When a (001) film of AuBi (about 12 Å thick, with Ag for the outermost Au) is calculated with DFT-r2SCAN (remark: doubtful), the work function φ is 4.43 eV. When the Y-Sc-Ga compound Y2ScGa9 (P4/mmm, tetragonal) is calculated with rev-vdW-DF2, the DOS near EF (about ±0.4 eV) is 0.375 states/eV per atom. When a Sb dopant on a Si site (SbSi) (next to 4 Hf and 4 Si) in hafnium disilicide (HfSi2) (C2/c, monoclinic) (substitution level 1/20) is calculated with vdW-DF2, the DOS near EF (about ±0.4 eV) is 0.308 states/eV per atom. When a neutral Ta-site vacancy (VTa) in Ti2TaGe2 (titanium tantalum germanide) (P4/mbm, tetragonal) (supercell of 30 atoms) is calculated with DFT-r2SCAN, the mean outward NN displacement Δr around the defect is -0.073 Å and the maximum atomic displacement in the host lattice is 0.143 Å.